DFT results

Task: estimate the r2SCAN+rVV10 result for Sr₃Pd₂Bi₄ [C2/m, monoclinic].
Answer: worst-axis resistivity scaling figure of merit ρ_0 × λ 297 ×10⁻¹⁶ Ω m²

Task: estimate the r2SCAN meta-GGA result for FeCo₆Al₅ [Cmmm, orthorhombic].
Answer: iron 3d density of states at the Fermi energy per eV per iron atom 0.22, cobalt 3d density of states at the Fermi energy per eV per cobalt atom 0.39 and aluminum 3p density of states at the Fermi energy per eV per aluminum atom 0.13

Task: estimate the r2SCAN meta-GGA result for Ca2LaAl6 [P6/mmm].
Answer: L* (CIELAB colour) 81, CIELAB red-green coordinate a* 1, yellowness (b*) 2 and C* 2

Q: What does r2SCAN+rVV10 give for C₄H₈N₂O [P2₁/c, monoclinic]?
A: The heat of formation is -0.29 eV/atom.

Q: What does r2SCAN meta-GGA give for ZrFeSi [P4/nmm, tetragonal]?
A: The volume per atom is 15.6 A^3/atom.

Task: estimate the r2SCAN+rVV10 result for PtS₂O₆F₂ [P-3, trigonal].
Answer: spin-orbit-corrected cohesive energy E_coh 4.00 eV/atom

Q: What does r2SCAN meta-GGA give for SrPt4Sn12 [Im-3]?
A: The minimum platinum–tin bond distance d_min is 2.68 Å and the minimum strontium–tin bond distance d_min is 3.60 Å.

Q: What does r2SCAN meta-GGA give for Ca₃Pd [Pnma, orthorhombic]?
A: The V_zz at the Pd nucleus is 5.21 ×10²¹ V/m², the EFG asymmetry (Pd) is 0.39, the magnitude of C_Q(Pd) is 83.1 MHz and the position of the highest-frequency peak in the palladium NQR spectrum is 24.2 MHz.